Simulation summary

[r2SCAN+rVV10] monolayer SnSiSeTe adopting the SnS structure, with Si and Se located above Sn and Te, second-lowest form kept from a search in a 2×2 cell, on the polar form's lattice, space group P1 (remark: not checked against measurements; only roughly relaxed, and may have returned to the polar or another known form): magnitude of the electrostatic potential drop across it = 0.55 V, thickness t between the top and bottom planes of atoms = 3.54 Å
[r2SCAN+rVV10] monolayer Al2Se2Te in the α-In2Se3 structure with atomic sequence Se–Al–Te–Al–Se from bottom to top, energy minimum from a 1 × 2 cell search, on the polar lattice, sym. C2 (remark: not checked against measurements; only roughly relaxed, and may have returned to the polar or another known form): magnitude of the electrostatic potential drop across it = 0.00 V, thickness t between the top and bottom planes of atoms = 6.32 Å